According to CCSD(T)//PBE0-D3(BJ), the gas-phase reaction InMe2(O2CH) → InHMe2 + CO2 (remark: not checked against measurements) has a ΔH_rxn at 298 K of 115.7 kJ mol⁻¹. At the rev-vdW-DF2 level, the band of the rock of CH2 bonded to C and Si (mixed with the rock of CH2 bonded to two C; the lower in wavenumber of 2 such; one mode per cell) at the reacting site after the step O-H* + Si(nPr)(OMe)3 → O-Si(nPr)(OMe)2* + MeOH on a-SiO2 terminated by OH at an areal density of 4.1 nm⁻² (1.5 nm² supercell) (remark: not checked against measurements; one small patch, and a learned potential made the glass; the product may have lower forms; less sure, as it couples to atoms that were held) shows an infrared intensity per cell for polarization perpendicular to the surface of 6.8 km/mol. At the HSE06 on r²SCAN+rVV10 geometries level, calcium and zirconium co-doped GaN, hexagonal BN-like polymorph with planarity enforced, 12.5% and 12.5% of cation sites respectively (cell and ions relaxed to zero stress, single Ga36Ca6Zr6N48 SQS cell) (remark: not checked against measurements) shows a ΔEv relative to wurtzite (anion alignment) of 0.10 eV and a ΔEc relative to wurtzite (anion-aligned) of 0.01 eV. According to GGA-PBEsol, AlN (wurtzite), Lu content 8.33% of cation sites ((0001) film, -3% biaxial strain, one Al44Lu4N48 SQS) (remark: the same calculation in r2SCAN+rVV10 missed its lab check) has an εxx^∞ (x ⊥ c) of 4.77 and an electronic contribution-only relative permittivity ε∞,33, 3 ∥ c of 5.03. At the HSE06 on r²SCAN geometries level, an O atom (bonded to 1 Ga and 3 Zn; 3.93 Å from the defect) at interstitial H (charge +1; as a hydroxyl; nearest metals Ga at 2.3 Å, Zn at 2.5 Å, Zn at 2.7 Å, In at 2.8 Å and In at 3.5 Å) in amorphous InGaZnO4 (cooled at 270 K/ps) (remark: such values missed their lab check; a learned potential made the glass; includes a lasting rearrangement of the glass) shows an electric quadrupole coupling constant C_Q of the O-17 nucleus of -2.89 MHz. According to PBEsol ΔSCF on HSE06 geometries, an N atom (bonded to 3 Si at 1.70 to 1.73 Å; 6.1 Å from the defect's centre; 1.9 Å into the amorphous Si4O5N2 from the interface) at a Si vacancy (charge -1; spin moment 1 μB; 1.8 Å into the Si from the interface) in a stack of Si4O5N2-covered Si(001) (remark: atoms' shifts narrowly missed their lab check; one small model of the interface; the mean of any spin-split line) has a ΔBE(N 1s) vs. the interior mean of defect-free amorphous Si4O5N2 of -0.94 eV. According to harmonic transition-state theory on r²SCAN+rVV10//rev-vdW-DF2, the surface reaction NH3_ads → NH2_ads + H_ads on Mo(110) with 7.1 × 10¹⁴ cm⁻² of preadsorbed NH (1.12 nm² surface supercell) (remark: the same calculation in rev-vdW-DF2 missed its lab check on clean surfaces' barriers; the layer has a lower arrangement that the search missed; counts from the reactant's rearranged layer; the search may have missed a lower arrangement of the layer; any barrier to entering the layer is left out) has a log₁₀ of the reaction probability per gas-surface collision at 300 °C, without blocking by the layer of -1.1. At the ωB97M-V without VV10//ωB97X-D3(BJ) level, gaseous PO2H (name: hydridodioxophosphorus) shows a permanent dipole moment of 2.66 D. According to HSE06 + transition-state theory with a kT/h prefactor, a Si_3≡C• defect near the interface of SiO2 on the polar faces of 4H-SiC (0.8 Å into the 4H-SiC from interface 2, the C face, (000-1), of 4H-SiC against SiO2, total charge +1, reaction: among the atoms of C-H + H in a bond of the channel, a step that breaks C-H and Si-H and forms C-H and C-Si) (remark: one path at one site in one model; a more direct path may be much lower; the products have a lower arrangement; this method missed its lab check) has a zero-point-corrected log10 of the reverse reaction rate in s⁻¹ at 125 °C of 3.2 and a zero-point-corrected log10 of the reverse reaction rate in s⁻¹ at 400 °C of 7.4. According to ωB97M-V//ωB97X-D3(BJ), the fragmentation of gas-phase GaCl2(OH)⁺ to OH⁺ and neutral GaCl2 (remark: not checked against measurements) has a fragmentation energy at 0 K of 5.99 eV. At the ωB97M-V//ωB97X-D3(BJ) level, the fragmentation of gas-phase W(CO)2(N2)⁺ to N2⁺ and neutral W(CO)2 (remark: not checked against measurements; unsure, as CCSD(T) disagrees) shows a fragmentation energy at 0 K of 9.94 eV. At the LAK on r²SCAN geometries level, an O atom (bonded to 3 In and 1 Zn; 3.19 Å from the defect) at an O vacancy holding two H (charge +2; as one H on metal and a hydroxyl; the missing O was bonded to 3 In; nearest metals In at 2.1 Å, In at 2.5 Å, Zn at 2.8 Å, In at 2.9 Å and Zn at 3.4 Å) in amorphous indium gallium zinc oxide with an atomic ratio of In:Ga:Zn = 4:2:3 (remark: such values missed their lab check; a learned potential made the glass) shows an electric quadrupole coupling constant C_Q of the O-17 nucleus of -1.03 MHz. According to r²SCAN with semicore states, an O atom (bonded to 3 In and 1 Zn at 2.04 to 2.23 Å) in amorphous indium gallium zinc oxide with an atomic ratio of In:Ga:Zn = 3:2:1 (quenched structure 1, no defects) (remark: such values missed their lab check; a learned potential made the glass) has an electric quadrupole coupling constant C_Q of the O-17 nucleus of 1.27 MHz. At the r²SCAN+rVV10//rev-vdW-DF2 level, atomic Cl surface species on the Si-terminated (111) face of NiSi2 (remark: the same calculation in rev-vdW-DF2 missed its lab check) shows an adsorption energy E_ads (negative = bound) of -3.67 eV and a formation energy ΔEf with respect to gaseous HCl and H2 of -1.40 eV. At the r²SCAN ΔSCF level, N-site O (O_N) in c-BN (charge +1, atom: B with 3 N at 1.53 Å and 1 O at 1.65 Å, 1.6 Å from the defect) (remark: such values missed their lab check, which had only other elements) shows a ΔEB(B 1s) relative to the perfect crystal of 1.66 eV, an initial-state component of the boron 1s XPS chemical shift, referenced to the defect-free host of 1.57 eV and a final-state term of the B 1s CLS (referenced to the defect-free bulk) of 0.09 eV. According to LAK on r²SCAN geometries, a Zn atom (neighbours O at 1.90, 1.94, 2.02 and 2.15 Å; nearest metal Zn at 2.78 Å; 1.58 Å from the defect) at an O vacancy (charge +1; the missing O was bonded to 2 Ga and 2 Zn; nearest metals Zn at 1.6 Å, Ga at 1.8 Å, Ga at 2.3 Å, Zn at 2.4 Å and Ga at 3.4 Å) in amorphous In-Ga-Zn oxide (In:Ga:Zn = 1:3:2) (remark: a learned potential made the glass; this form is never the stable one in HSE06) has an integrated s spin density within the atom's PAW sphere of 0.010 electrons, a p spin population ρp inside the atom's PAW sphere of 0.016 electrons and an on-site d spin population (PAW sphere) of 0.015 electrons. At the RPBE level, interstitial O at the Si-terminated CoSi2(111) ∥ Ta-terminated WC-prototype TaN(0001) coincidence interface (one solute per 0.86 nm² of interface, lattice-matched at 7:12 surface cells with a 10.9° twist, mismatch strain of -2.2% and -2.2% taken up by TaN) (remark: not checked against measurements; an idealized interface, with no sites tried inside the TaN) shows a segregation energy of the most favorable segregation site, with respect to an interstitial site in bulk CoSi2 (negative for binding) of -1.47 eV. According to scalar-relativistic r²SCAN, a pair of neutral B and Rb atoms in vacuum (lowest electronic state found, relative to the separated-atom limit) (remark: not checked against measurements) has a pair potential V(r) at r = 0.4 Å of 810.1 eV, a pair potential V(r) at r = 0.45 Å of 589.2 eV, a pair potential V(r) at r = 0.5 Å of 438.9 eV, a pair potential V(r) at r = 0.6 Å of 260.5 eV, a pair potential V(r) at r = 0.7 Å of 165.2 eV and a pair potential V(r) at r = 0.8 Å of 107.4 eV. At the optB88-vdW//rev-vdW-DF2 level, the reaction CN* → C* + N* on Si-terminated TiSi(210) (axes b < c < a) (remark: not checked against measurements; the surface itself rearranges) shows an energy of reaction with all species adsorbed separately of -0.26 eV. According to r2SCAN meta-GGA, a Zn atom (bonded to 4 O; 3.53 Å from the defect) at interstitial H (charge -1; as a hydroxyl; nearest metals Zn at 2.4 Å, Zn at 2.5 Å, In at 2.6 Å, In at 2.8 Å and In at 3.0 Å) in amorphous In-Ga-Zn oxide (In:Ga:Zn = 2:1:1) (remark: not checked against measurements; a learned potential made the glass; metals trap two of the electrons, and in HSE06 such forms are almost never as stable as charge +1; without the cell's charged background, about 0.2 eV higher per unit of positive charge; with the core hole its sign may differ) has an initial-state contribution to the Zn 1s binding energy shift from the average over Zn atoms in the defect-free film of -0.16 eV and an initial-state ΔBE(Zn 1s) vs. the same atom without the defect of -0.07 eV. According to r²SCAN+rVV10, the reaction GaCl(g) → GaCl* (adsorption of a growth species) on bare Si(001)-2×1 surface (surface cell area 2.36 nm²) (remark: not checked against measurements) has an E_ads (negative for exothermic adsorption) of -1.74 eV. According to r2SCAN meta-GGA, B trapped at a vacancy in W (Im-3m, cubic) (boron with 5 W in its first coordination shell) (remark: rough, from a coarse k-mesh) has a trace of the relaxation volume tensor of -4.6 Å³. According to r²SCAN on HSE06 geometries, the vacancy-vacancy pair (V_O–V_Sr) in tetragonal TiSrO3 (charge +1, spin 1/2, on the O site with 4 Sr and 2 Ti at a mean 2.49 Å, about C1 symmetry, nucleus: O with 2 Ti at 1.86 to 1.95 Å and 3 Sr at 2.76 to 2.84 Å, 2.68 Å from the atom with the most spin) (remark: this charge is never the stable one; some of the distortion may be the host's own) has an eQV_zz/h at the ¹⁷O nucleus of -0.82 MHz and a Voronoi atomic spin population ρ of 0.021 electrons. At the r²SCAN+rVV10 level, a shorted capacitor of wurtzite AlN (0001) between Al(001) electrodes (8 cation planes thick, fcc Al strained to fit the film, abrupt single-domain model, at the interface that the polarization points toward) (remark: not checked against measurements; an electrode reconstructed) shows a surface density of atomic contacts between the film's aluminum and the electrode's aluminum of 12.0 per nm², a shortest Al(film)–Al(electrode) distance of 2.70 Å and a mean Al–Al contact length across the film/electrode interface of 2.74 Å.